Computed values

formula & space group & system & method & remark & result \\
\hline
cesium hafnium iodide (CsHfI3) & P63/mmc & - & hybrid DFT (HSE06) & - & density of electronic states g(E) within roughly 0.2 eV on either side of the Fermi level 0.453 states/eV per atom \\
tin telluride (SnTe2) & P63mc & - & SCAN+rVV10 & doubtful: it relaxed to a cell whose proportions differ from the given one's by over 8% & density of electronic states g(E) within roughly 0.2 eV on either side of the Fermi level 0.502 states/eV per atom \\
vanadium nickel silicide (VNiSi3) & Cmmm & - & DFT (r2SCAN) & - & density of electronic states g(E) within roughly 0.2 eV on either side of the Fermi level 0.387 states/eV per atom; spin polarization near the Fermi level 34.66 %; highest spin magnetic moment among all atomic sites 2.037 Bohr magnetons \\
hafnium nitride (HfN) & P63/mmc & started as P63/mmc & GW (G0W0 from PBE) & - & density of electronic states g(E) within roughly 0.2 eV on either side of the Fermi level 0.240 states/eV per atom \\
RhPt2AlGa & Cmmm & +1.2% biaxial strain in the (100) plane & DFT-PBEsol & - & density of electronic states g(E) within roughly 0.2 eV on either side of the Fermi level 0.265 states/eV per atom; E_strain 3.730 meV/atom; mean in-plane normal stress in the tension-positive convention 3.471 GPa \\
ZrTaAl intermetallic & P63/mmc & - & mBEEF & - & density of electronic states g(E) within roughly 0.2 eV on either side of the Fermi level 0.397 states/eV per atom \\
Ir4HgGa3 intermetallic & P4/mmm & - & SCAN+rVV10 & - & density of electronic states g(E) within roughly 0.2 eV on either side of the Fermi level 0.368 states/eV per atom \\
CoAu3Ni3 intermetallic & Imm2 & - & r²SCAN-L & - & density of electronic states g(E) within roughly 0.2 eV on either side of the Fermi level 1.035 states/eV per atom; spin polarization near the Fermi level -59.53 %; highest spin magnetic moment among all atomic sites 1.825 Bohr magnetons \\
indium copper tin antimonide (In2Cu3SnSb3) & Cm & +3% uniaxial strain along [010], other dimensions held & DFT (r2SCAN) & doubtful & density of electronic states g(E) within roughly 0.2 eV on either side of the Fermi level 0.453 states/eV per atom \\
CoGeOS & P4/nmm & - & rev-vdW-DF2 & - & density of electronic states g(E) within roughly 0.2 eV on either side of the Fermi level 0.486 states/eV per atom \\
lead bismuth telluride (PbBiTe3) & P-31m & on the lattice of GeBiTe3 & DFT (r2SCAN) & - & density of electronic states g(E) within roughly 0.2 eV on either side of the Fermi level 0.156 states/eV per atom \\
ordered Cd0.5Hg0.5Se & P4/mmm & on the lattice of CdHgS2 & hybrid DFT (HSE06) & - & density of electronic states g(E) within roughly 0.2 eV on either side of the Fermi level 0.184 states/eV per atom; average band velocity magnitude at EF 7.921 10⁵ m/s \\
Ag2CuGeSe4 & I-4 & on the lattice of Ag2CuSnSe4 & GAM & - & density of electronic states g(E) within roughly 0.2 eV on either side of the Fermi level 0.783 states/eV per atom \\
CuIn2Bi intermetallic & R3m & - & DFT (r2SCAN) & - & density of electronic states g(E) within roughly 0.2 eV on either side of the Fermi level 0.426 states/eV per atom; average band velocity magnitude at EF 9.088 10⁵ m/s \\
Sr2ZrTaO6 & Fm-3m & - & OFR2 & - & density of electronic states g(E) within roughly 0.2 eV on either side of the Fermi level 0.197 states/eV per atom \\
MoPt5 intermetallic & P4/mmm & on the lattice of CrPt5 & optB86b-vdW & - & density of electronic states g(E) within roughly 0.2 eV on either side of the Fermi level 1.142 states/eV per atom \\